{"formula": "ordered In0.5Ga0.5Se", "sg": "#166", "xc": "RPA@r²SCAN", "relative energy E_rel (reference: P4/mmm ordering) [meV/atom]": -29.93}
{"formula": "Sc4Ru3Pd", "sg": "#65", "xc": "GGA-PBEsol", "remark": "doubtful", "relative energy E_rel (reference: P4/mmm ordering) [meV/atom]": -8.827}
{"formula": "Ti2RuNi2Si5", "sg": "#107", "case": "I4mm order with 56% unlike pairs", "xc": "HSE", "remark": "doubtful: it includes the strain energy of another functional's geometry", "relative energy E_rel (reference: P4/mmm ordering) [meV/atom]": 15.88}
{"formula": "ordered ScAs0.5Sb0.5", "sg": "#74", "xc": "GGA-PBEsol", "relative energy E_rel (reference: P4/mmm ordering) [meV/atom]": -25.14}
{"formula": "Sc3IrZn2", "sg": "#139", "case": "I4/mmm order with 67% unlike pairs", "xc": "DFT-LDA", "remark": "doubtful: it includes the strain energy of another functional's geometry", "relative energy E_rel (reference: P4/mmm ordering) [meV/atom]": -19.14}
{"formula": "CaSnS2", "sg": "#74", "xc": "mBEEF", "remark": "doubtful: it includes the strain energy of another functional's geometry", "relative energy E_rel (reference: P4/mmm ordering) [meV/atom]": 24.60}
{"formula": "Pb3CdS4", "sg": "#74", "xc": "vdW-DF-C09", "remark": "doubtful: it includes the strain energy of another functional's geometry", "relative energy E_rel (reference: P4/mmm ordering) [meV/atom]": -12.61}
{"formula": "Ir3CuAl4", "sg": "I4/mmm", "case": "I4/mmm order with 42% unlike pairs", "xc": "DFT-LDA", "remark": "doubtful: it includes the strain energy of another functional's geometry", "relative energy E_rel (reference: P4/mmm ordering) [meV/atom]": 5.292}
{"formula": "MnCo2Ni9", "sg": "#139", "case": "I4/mmm order with 67% unlike pairs", "xc": "GGA-PBEsol", "relative energy E_rel (reference: P4/mmm ordering) [meV/atom]": -3.404, "Poisson's ratio (Voigt–Reuss–Hill average)": 0.287, "v_L (polycrystal) [km s⁻¹]": 6.366, "aggregate shear-wave velocity V_S [km s⁻¹]": 3.481, "Debye temperature from elastic wave velocities [K]": 526.7}
{"formula": "Zr3RuZn2", "sg": "I4/mmm", "case": "I4/mmm order with 56% unlike pairs", "xc": "r²SCAN+SOC", "remark": "doubtful: it includes the strain energy of another functional's geometry", "relative energy E_rel (reference: P4/mmm ordering) [meV/atom]": 27.46}
{"formula": "HfZrAg", "sg": "#71", "xc": "SG4", "remark": "doubtful: it includes the strain energy of another functional's geometry", "relative energy E_rel (reference: P4/mmm ordering) [meV/atom]": 3.124}
{"formula": "MoTlOF2", "sg": "Imma", "case": "C2/m order", "xc": "LDA (VWN)", "remark": "doubtful: it includes the strain energy of another functional's geometry", "relative energy E_rel (reference: P4/mmm ordering) [meV/atom]": -59.31}
{"formula": "ordered PbSe0.5Te0.5", "sg": "#166", "xc": "GGA-PBEsol", "relative energy E_rel (reference: P4/mmm ordering) [meV/atom]": -28.42}
{"formula": "Nb3W4Mo", "sg": "#139", "case": "I4/mmm order with 50% unlike pairs", "xc": "SCAN+rVV10", "remark": "doubtful: it includes the strain energy of another functional's geometry", "relative energy E_rel (reference: P4/mmm ordering) [meV/atom]": -1.705}
{"formula": "Pd6AlSb", "sg": "#38", "xc": "optB88-vdW", "remark": "doubtful: it includes the strain energy of another functional's geometry", "relative energy E_rel (reference: P4/mmm ordering) [meV/atom]": 5.016}
{"formula": "HfPd6Al", "sg": "#38", "xc": "r²SCAN+SOC", "remark": "doubtful: it includes the strain energy of another functional's geometry", "relative energy E_rel (reference: P4/mmm ordering) [meV/atom]": 10.75}
{"formula": "CdHgSe2", "sg": "R-3m", "xc": "RPA@r²SCAN", "relative energy E_rel (reference: P4/mmm ordering) [meV/atom]": 13.07}
{"formula": "Cu6MgGe", "sg": "Cmmm", "case": "Cmmm order", "xc": "DFT-LDA", "remark": "doubtful: it includes the strain energy of another functional's geometry", "relative energy E_rel (reference: P4/mmm ordering) [meV/atom]": 3.773}
{"formula": "Cu2PtNiAl4", "sg": "#47", "xc": "MACE-MPA-0 (machine-learned potential)", "remark": "doubtful: it relaxed to a cell whose proportions differ from the given one's by over 8%", "relative energy E_rel (reference: P4/mmm ordering) [meV/atom]": 14.29}
{"formula": "Hf3Ru2Ni", "sg": "#139", "case": "I4/mmm order with 56% unlike pairs", "xc": "MS0", "remark": "doubtful: it includes the strain energy of another functional's geometry", "relative energy E_rel (reference: P4/mmm ordering) [meV/atom]": 8.733}
{"formula": "TiAu4Zn3", "sg": "I41/amd", "xc": "DFT-LDA", "remark": "doubtful: it includes the strain energy of another functional's geometry", "relative energy E_rel (reference: P4/mmm ordering) [meV/atom]": 17.16}
{"formula": "Ni9AlSn2", "sg": "#139", "case": "I4/mmm order with 56% unlike pairs", "xc": "PET-OMat-S (machine-learned potential)", "relative energy E_rel (reference: P4/mmm ordering) [meV/atom]": 4.498}
{"formula": "FrCsPtH2", "sg": "I4mm", "xc": "GGA-PBEsol", "relative energy E_rel (reference: P4/mmm ordering) [meV/atom]": -0.359}
{"formula": "Cr2Pt9Cu", "sg": "#139", "case": "I4/mmm order with 56% unlike pairs", "xc": "MACE-MPA-0 (machine-learned potential)", "relative energy E_rel (reference: P4/mmm ordering) [meV/atom]": -0.426}
{"formula": "ordered SrTe0.25Se0.75", "sg": "#139", "xc": "GGA-PBEsol", "relative energy E_rel (reference: P4/mmm ordering) [meV/atom]": 2.238, "hole conductivity effective mass (directional harmonic mean) [m0]": 0.376}
{"formula": "Y3ZnGa2", "sg": "#139", "case": "I4/mmm order with 67% unlike pairs", "xc": "MS-B86bl", "remark": "doubtful: it includes the strain energy of another functional's geometry", "relative energy E_rel (reference: P4/mmm ordering) [meV/atom]": -7.292}
{"formula": "Pb4SSeTe2", "sg": "I4/mmm", "xc": "LAK", "remark": "doubtful: it includes the strain energy of another functional's geometry", "relative energy E_rel (reference: P4/mmm ordering) [meV/atom]": -14.65}
{"formula": "Mn3Co4Ga", "sg": "#65", "xc": "MACE-MPA-0 (machine-learned potential)", "relative energy E_rel (reference: P4/mmm ordering) [meV/atom]": 16.03}
{"formula": "RuRh2In3", "sg": "#139", "case": "I4/mmm order with 67% unlike pairs", "xc": "DFT-LDA", "remark": "doubtful: it includes the strain energy of another functional's geometry", "relative energy E_rel (reference: P4/mmm ordering) [meV/atom]": -7.466}
{"formula": "Ca3PbSe4", "sg": "#74", "xc": "WC", "remark": "doubtful: it includes the strain energy of another functional's geometry", "relative energy E_rel (reference: P4/mmm ordering) [meV/atom]": 0.118}
{"formula": "Ta3NbMo2", "sg": "I4/mmm", "case": "I4/mmm order with 56% unlike pairs", "xc": "optB88-vdW", "remark": "doubtful: it includes the strain energy of another functional's geometry", "relative energy E_rel (reference: P4/mmm ordering) [meV/atom]": 10.06}
{"formula": "PbPd6Bi", "sg": "#65", "case": "Cmmm order", "xc": "HSE", "remark": "doubtful: it includes the strain energy of another functional's geometry", "relative energy E_rel (reference: P4/mmm ordering) [meV/atom]": -0.004}